Simulation summary

| compound | system | functional | remark | result |
|---|---|---|---|---|
| polar o-phase (Pca21) HfO₂ (001) film with 3 layers of metal ions and vacuum on both sides | polar along c, 1×2 lateral cell, O²⁻ excess on the positive face and equal deficit on the negative face, each 1 per 52 Å² | r²SCAN+rVV10 | the same calculation in HSE06 missed its lab check; it may have no barrier to the lower form; only metastable; the k-mesh can miss a band edge | ionisation potential from the bulk valence band maximum at the positively polarised face 8.65 eV; ionization energy from the bulk VBM at the negative polar surface 7.88 eV |
| slab model of the monoclinic Hf₀.₅Zr₀.₅O₂ (100) surface (P21/c, free-standing, 6 cation layers) | alternate-plane Hf/Zr ordering, ε_biaxial = +1.5%, bare surfaces | r²SCAN+rVV10 | the same calculation in HSE06 missed its lab check; the k-mesh can miss a band edge | mean bulk-based ionization potential (IP) of the top and bottom surfaces 7.89 eV |
| a free-standing (110) film of 8 cation layers cut from polar orthorhombic (Pca21) ZrO2 | polar axis c, with 5 H2O taken up on each face per 37 Å² cell | r²SCAN+rVV10 | not checked against measurements; some molecules are loosely bound and turn easily; sensitive to the arrangement of H; the k-mesh can miss a band edge | ionization energy averaged over both surfaces 5.83 eV; E_vac − E_CBM averaged over both faces 1.29 eV; computed band gap (counting any surface states) 4.5 eV |